Simulation summary

Within r²SCAN, Hf2TiIr2In3 (0 3 1) [Amm2, orthorhombic] (half a layer of In termination above Ir) is found to have a work function Φ of 4.59 eV.